With RPBE//r2SCAN+rVV10, we obtain for the reaction O(surface) + 2 HF(g) → 2 F(surface) + H2O(g) on initially bare a-Al$_2$O$_3$ after replacement of 9.9 O/nm² with F (2 F per O replaced) (1.11 nm² cell) (remark: not checked against measurements; a rebuilt layer, which a real surface needn't reach; one patch of a glass that a learned potential made; the slab may be too thin) a mean reaction energy between zero coverage and this coverage of -1.38 eV and a coverage-averaged reaction energy, 7.2 nm⁻² → this coverage of -1.00 eV.
Calculations on the reaction OH(surface) + 1/2 Cl2(g) → Cl(surface) + 1/2 O2(g) + 1/2 H2(g) on hydroxylated anatase TiO$_2$(001), with 4.7 terminal OH per nm², after replacing 0.8 OH per nm² by Cl (1.28 nm² cell) with r2SCAN+rVV10 (remark: not checked against measurements; a rebuilt layer, which a real surface needn't reach) yield a mean reaction energy between zero coverage and this coverage of 1.44 eV.
With r2SCAN+rVV10, we obtain for the reaction HF(g) → HF(surface, split or whole) on initially clean bixbyite In$_2$O$_3$(111) after adsorption of 6.8 HF/nm² (1.78 nm² cell) (remark: not checked against measurements; a rebuilt layer, which a real surface needn't reach) a mean reaction energy between zero coverage and this coverage of -1.57 eV and a coverage-averaged reaction energy, 5.1 nm⁻² → this coverage of -1.44 eV.
Calculations on the reaction 1/2 F2(g) → F(surface) on RuAl(110) surface carrying 12.0 adsorbed fluorine atoms per nm², with no adsorbates beforehand (1.00 nm² cell) with rev-vdW-DF2//r2SCAN+rVV10 (remark: r2SCAN+rVV10 missed its lab check; a rebuilt layer, which a real surface needn't reach; r2SCAN+rVV10's magnetism here may be an artefact) yield a mean reaction energy between zero coverage and this coverage of -4.08 eV and a coverage-averaged reaction energy, 8.0 nm⁻² → this coverage of -4.06 eV.
With r2SCAN+rVV10, we obtain for the reaction HF(g) → F(surface) + 1/2 H2(g) on initially bare Si(100), with buckled dimers (p(2×2)), after adsorbing 3.4 F per nm² (1.18 nm² cell) (remark: this method missed its lab check on metals) a mean reaction energy between zero coverage and this coverage of -2.06 eV.
Calculations on the reaction Br(g) → Br(surface) on initially bare NiAl(110), after adsorbing 8.7 Br per nm² (0.92 nm² cell) with RPBE//r2SCAN+rVV10 (remark: r2SCAN+rVV10 missed its lab check) yield a mean reaction energy between zero coverage and this coverage of -2.25 eV.
Calculations on the reaction I(g) → I(surface) on initially clean Ag(111) after adsorption of 1.2 I atoms per nm² (0.86 nm² cell) with RPBE//r2SCAN+rVV10 (remark: r2SCAN+rVV10 missed its lab check) yield a mean reaction energy between zero coverage and this coverage of -1.92 eV.
Calculations on the reaction OH(surface) + 1/2 F2(g) → F(surface) + 1/2 O2(g) + 1/2 H2(g) on OH-terminated a-SiO$_2$ (rearranged) after substitution of F for 4.1 OH per nm² (1.45 nm² cell) with rev-vdW-DF2//r2SCAN+rVV10 (remark: not checked against measurements; a rebuilt layer, which a real surface needn't reach; one patch of a glass that a learned potential made) yield a mean reaction energy between zero coverage and this coverage of -0.58 eV.
Calculations on the reaction O(surface) + 2 HCl(g) → 2 Cl(surface) + H2O(g) on rearranged form of bare β-Ga2O3(010), after replacing 7.3 O per nm² by 2 Cl each (1.37 nm² cell) with HSE06//r2SCAN+rVV10 (remark: not checked against measurements; a rebuilt layer, which a real surface needn't reach) yield a mean reaction energy between zero coverage and this coverage of -1.32 eV and a coverage-averaged reaction energy, 5.1 nm⁻² → this coverage of -0.54 eV.
With r2SCAN+rVV10, we obtain for the reaction F(g) → F(surface) on InP(110) surface carrying 20.4 adsorbed fluorine atoms per nm², with no adsorbates beforehand (1.47 nm² cell) (remark: this method missed its lab check on metals; a rebuilt layer, which a real surface needn't reach) a mean reaction energy between zero coverage and this coverage of -4.36 eV.
Calculations on the reaction HBr(g) → Br(surface) + 1/2 H2(g) on initially clean Ru(0001) after adsorption of 7.9 Br atoms per nm² (0.76 nm² cell) with rev-vdW-DF2//r2SCAN+rVV10 (remark: r2SCAN+rVV10 missed its lab check) yield a mean reaction energy between zero coverage and this coverage of -1.57 eV.
Calculations on the reaction Cl(g) → Cl(surface) on β-Si$_3$N$_4$(10$\bar{1}$0) (clean starting surface, Cl(ads) surface density 3.0 nm⁻²) (1.32 nm² cell) with HSE06//r2SCAN+rVV10 (remark: not checked against measurements; a rebuilt layer, which a real surface needn't reach) yield a mean reaction energy between zero coverage and this coverage of -4.37 eV.
With r2SCAN+rVV10, we obtain for the reaction OH(surface) + HCl(g) → Cl(surface) + H2O(g) on hydroxylated rutile SnO2(110), with 4.7 terminal OH and 4.7 bridging OH per nm², after replacing 9.3 OH per nm² by Cl (1.29 nm² cell) (remark: not checked against measurements; sensitive to the slab's thickness) a mean reaction energy between zero coverage and this coverage of 0.04 eV and a coverage-averaged reaction energy, 7.0 nm⁻² → this coverage of 0.52 eV.
With rev-vdW-DF2//r2SCAN+rVV10, we obtain for the reaction O(g) → O(surface) on initially clean Rh(100) after adsorption of 3.5 O atoms per nm² (1.15 nm² cell) (remark: r2SCAN+rVV10 missed its lab check) a mean reaction energy between zero coverage and this coverage of -5.28 eV.
Calculations on the reaction F(g) → F(surface) on initially clean Cu(110) after adsorption of 16.7 F atoms per nm² (0.72 nm² cell) with RPBE//r2SCAN+rVV10 (remark: r2SCAN+rVV10 missed its lab check; a rebuilt layer, which a real surface needn't reach) yield a mean reaction energy between zero coverage and this coverage of -3.32 eV.
Calculations on the reaction 1/2 Cl2(g) → Cl(surface) on initially bare Pd(110), after adsorbing 18.7 Cl per nm² (0.86 nm² cell) with RPBE//r2SCAN+rVV10 (remark: r2SCAN+rVV10 missed its lab check; a rebuilt layer, which a real surface needn't reach; its electronic state is in doubt; r2SCAN+rVV10's magnetism here may be an artefact) yield a mean reaction energy between zero coverage and this coverage of -0.76 eV and a coverage-averaged reaction energy, 14.0 nm⁻² → this coverage of -0.39 eV.